Q: What does r²SCAN+rVV10 give for TlSnBr2F in Imm2, No. 44?
A: The highest vibration at Γ, without the longitudinal shift is 200 cm⁻¹, the strongest Raman line between 120 and 400 cm⁻¹ is 161 cm⁻¹, the scattering efficiency of the strongest Raman line between 120 and 400 cm⁻¹ is 854.3 10⁻⁹ per cm and steradian, the scattering efficiency of all the Raman lines between 120 and 400 cm⁻¹, longitudinal ones aside is 1043.2 10⁻⁹ per cm and steradian and the share of the strongest Raman line between 120 and 400 cm⁻¹ in the spectrum's area is 33 %.